DFT results

Formula  Space group  Case  Method  Formation energy [eV]
Mg2AgO6I  R3  neutral I-on-Mg antisite (site 1 of 2), 40-atom cell, from the pure elements  MACE-MPA-0 (machine-learned potential)  6.64